{"formula": "BiRuO5", "sg": "P1", "xc": "HSE06 with spin-orbit coupling where it matters, at 300 K", "remark": "without spin-orbit coupling", "conduction-band DOS effective mass from HSE06 [m_0]": 1.75}
{"formula": "TlZnGaO4", "sg": "R3m", "xc": "HSE06 with spin-orbit coupling where it matters, at 300 K", "conduction-band DOS effective mass from HSE06 [m_0]": 0.22}